Computed values

Within MACE-MPA-0 (machine-learned potential), HfGeSi₄N₈ [No. 6] (remark: doubtful: the cell and its end members may not have kept one structure) is found to have a ΔE_mix vs. P21/m GeSi₂N₄ and P21/m HfSi₂N₄ of 24.79 meV atom⁻¹.